First-principles data

crystal & space group & system & theory & workfunction [eV] \\
\hline
(010) TiMo11 surface & #65 & 19.9 Å film & PBEsol & 4.69 \\